1. U₃Pt₃Sn₄ intermetallic [I-43d, #220]: r2SCAN enthalpy of formation -0.68 eV/atom
2. CaPdAl3 [I4mm]: r2SCAN enthalpy of formation -0.58 eV/atom
3. MnIrPdAl [I-4m2]: r2SCAN enthalpy of formation -0.75 eV/atom
4. titanium cobalt silicide (Ti₂Co₃Si) [P6₃/mmc, #194]: r2SCAN enthalpy of formation -0.50 eV/atom